Simulation summary

Formula, Space group, Method, Calculated minimum direct energy gap [eV]
K2ReH9, "P-62m, No. 189", BEEF-vdW, 5.35